Simulation summary

Task: estimate the RPBE result for Nb at the Σ3 (112)[1-10] symmetric tilt grain boundary in bcc Mo (one solute atom per 0.73 nm²) (remark: the same calculation in r2SCAN missed its lab check).
Answer: segregation energy from a substitutional site in bulk Mo (negative if bound) (most stable site) 0.04 eV